{"formula": "trigonal VSn2S2Se4", "sg": "P3m1, #156", "xc": "rVV10+SOC", "density of states within about 0.2 eV of the Fermi energy [states/eV per atom]": 0.493, "largest atomic spin magnetic moment [μ_B]": 1.431, "largest absolute orbital contribution to an atom's magnetic moment [μ_B]": 0.038}
{"formula": "hexagonal hafnium ruthenium aluminum carbide Hf4RuAlC2", "sg": "P-6m2, #187", "xc": "PBEsol", "density of states within about 0.2 eV of the Fermi energy [states/eV per atom]": 0.542, "G_VRH [GPa]": 101.9, "modulus of elasticity (Hill average) [GPa]": 253.5, "elastic stiffness c11 [GPa]": 310.0, "elastic stiffness c12 [GPa]": 81.20, "elastic stiffness c13 [GPa]": 99.53}
{"formula": "orthorhombic ordered RhSn1.5Si0.5", "sg": "Fmm2, #42", "xc": "rev-vdW-DF2", "density of states within about 0.2 eV of the Fermi energy [states/eV per atom]": 0.391}
{"formula": "rhombohedral In5N3As2", "sg": "R-3m, #166", "xc": "LDA", "density of states within about 0.2 eV of the Fermi energy [states/eV per atom]": 0.274}
{"formula": "VCoGa2", "sg": "P4/mmm", "xc": "PBEsol+SOC", "density of states within about 0.2 eV of the Fermi energy [states/eV per atom]": 0.652}
{"formula": "hexagonal cobalt nitride Co3N", "sg": "P-6m2, #187", "xc": "WC", "density of states within about 0.2 eV of the Fermi energy [states/eV per atom]": 0.704, "mean magnitude of the group velocity on the Fermi surface [10⁵ m/s]": 2.452, "spin polarisation near the Fermi level [%]": -69.02, "largest atomic spin magnetic moment [μ_B]": 1.913}
{"formula": "tetragonal manganese nickel copper nitride MnNi2CuN", "sg": "P4/mmm, #123", "xc": "PBEsol", "remark": "not the ground state", "density of states within about 0.2 eV of the Fermi energy [states/eV per atom]": 0.832, "spin polarisation near the Fermi level [%]": -8.49, "G_VRH [GPa]": 65.40, "modulus of elasticity (Hill average) [GPa]": 174.0, "elastic stiffness c11 [GPa]": 371.9, "elastic stiffness c12 [GPa]": 137.0}
{"formula": "hexagonal intermetallic Ti2WCu6", "sg": "P6/mmm, #191", "xc": "mBEEF", "density of states within about 0.2 eV of the Fermi energy [states/eV per atom]": 0.362}
{"formula": "tetragonal calcium nickel silver silicide CaNiAgSi2", "sg": "I-4m2, #119", "xc": "PBEsol", "density of states within about 0.2 eV of the Fermi energy [states/eV per atom]": 0.525, "G_VRH [GPa]": 48.59, "modulus of elasticity (Hill average) [GPa]": 126.2, "elastic stiffness c11 [GPa]": 163.9, "elastic stiffness c12 [GPa]": 54.94, "elastic stiffness c13 [GPa]": 83.05}
{"formula": "orthorhombic intermetallic TaVAu6", "sg": "Cmmm, #65", "xc": "PBEsol+SOC", "density of states within about 0.2 eV of the Fermi energy [states/eV per atom]": 0.742, "largest atomic spin magnetic moment [μ_B]": 2.131, "largest absolute orbital contribution to an atom's magnetic moment [μ_B]": 0.032}
{"formula": "Co2NiSn3", "sg": "C2/m", "case": "on the lattice of Co2NiAl3", "xc": "rVV10", "density of states within about 0.2 eV of the Fermi energy [states/eV per atom]": 0.524}
{"formula": "cubic yttrium zirconium fluoride YZrF6", "sg": "Fm-3m, #225", "case": "[110] axis strained uniaxially by +1%", "xc": "PBEsol", "density of states within about 0.2 eV of the Fermi energy [states/eV per atom]": 0.845, "elastic strain energy [meV atom⁻¹]": 0.009, "axial stress under uniaxial loading (tensile positive) [GPa]": 0.033}